First-principles data

formula; system; theory; remark; Bader effective charge of Li, positive for electron loss [e]; atomic moment of lithium by Hirshfeld analysis [Bohr magnetons]; total magnetic moment [Bohr magnetons]; minimum Li–N distance [angstrom]; minimum Li–B distance [angstrom]
one Li atom on free-standing monolayer h-BN with a Stone-Wales defect; where it lands from below; r²SCAN+rVV10; the atom heals the defect; 0.11; 0.82; 1; 3.47; 3.69